* (11-20) rhombohedral RhCoPt2 surface (R-3m), 6.7 Å film: HSEsol (remark: doubtful) work function 4.84 eV
* (110) tetragonal Ca5Ag4Zn surface (P4/mmm), 7.8 Å film: r²SCAN work function 2.96 eV